When C4H12Br4FeP (F-43m, #216) (ε_biax = -1% in the (001) plane) is calculated with HSE06+D3, the calculated band-gap energy is 3.19 eV.